Computed values

Q: What does r²SCAN+U give for Tl2WF6 (space group P21/c)?
A: The valence-band effective DOS at 300 K is 3.7e+20 cm^-3, the energy separation to the next valence band of the same spin is 0.00 eV and the separation of the valence-band edges of the two spin channels is 2.09 eV.

Q: What does r²SCAN + spin-orbit coupling give for KNaB2Cl8 (space group R-3, #148)?
A: The valence-band spin splitting is 0.00 meV, the valence-band spin-splitting constant is 0.00 eV Å, the conduction-band spin splitting Δc is 0.00 meV and the spin-splitting coefficient α for conduction electrons is 0.00 eV Å.

Q: What does r²SCAN+rVV10 give for CsAgO (space group I4/mmm, #139)?
A: The VB1–VB2 splitting is 0.43 eV.

Q: What does r2SCAN meta-GGA give for Li2GeF6 (space group P321)?
A: The bandgap (r2SCAN, SOC not included) is 7.55 eV.

Task: estimate the r²SCAN+rVV10 result for RbKCrS3 (space group C2/c, #15).
Answer: magnetization 0.15 T

Q: What does r2SCAN meta-GGA give for rock-salt GeSe?
A: The elastic tensor component C11 is 174 GPa, the elastic tensor component C12 is 6.7 GPa and the elastic tensor component C44 is 34.6 GPa.

Task: estimate the r²SCAN+U result for FeW(PO4)2 (space group P21/m).
Answer: occupation n_2p per O atom 5.0 and mean energy of the filled oxygen 2p states measured from the valence band edge -5.09 eV

Task: estimate the r²SCAN+rVV10 result for CsTiCl5 (space group Imm2).
Answer: electron density-of-states effective mass 19 mₑ, electron effective density of states (Nc) at 300 K 2.1e+21 cm^-3, gap to the next-higher conduction band 0.00 eV, hole effective mass mp* 3.8 mₑ, hole DOS mass mdh 4.4 mₑ and valence-band effective DOS at 300 K 2.3e+20 cm^-3

Task: estimate the r2SCAN meta-GGA result for Ti2PdAs2 (space group P63/mmc, #194).
Answer: Vzz(Ti) -0.74 ×10²¹ V/m², asymmetry parameter of the electric field gradient at Ti 0.00, magnitude of the Ti quadrupole coupling constant 4.41 MHz and highest Ti NQR frequency 0.945 MHz

Task: estimate the r2SCAN meta-GGA result for BiMg2InO6 (space group R3, #146).
Answer: electron density-of-states effective mass 0.36 mₑ, electron effective density of states (Nc) at 300 K 5.3e+18 cm^-3, gap to the next-higher conduction band 4.06 eV, hole effective mass mp* 3.6 mₑ, hole DOS mass mdh 14 mₑ and valence-band effective DOS at 300 K 1.3e+21 cm^-3

Task: estimate the r2SCAN meta-GGA result for RbK2PuF6 (space group P21/c, #14).
Answer: electron density-of-states effective mass 23 mₑ, electron effective density of states (Nc) at 300 K 2.8e+21 cm^-3, splitting between the lowest CB and the next like-spin CB 0.00 eV, energy separation to the opposite-spin conduction band minimum 0.42 eV, hole DOS mass mdh 24 mₑ and valence-band effective DOS at 300 K 2.9e+21 cm^-3

Task: estimate the r²SCAN+rVV10 result for BaBiAs2 (space group C2/m, #12).
Answer: shear modulus G 22.3 GPa, E-modulus 55.5 GPa, Poisson ratio 0.25, volumetric mass density 6.75 g/cc, bulk modulus under hydrostatic loading 36.3 GPa and universal elastic anisotropy (AU) 0.62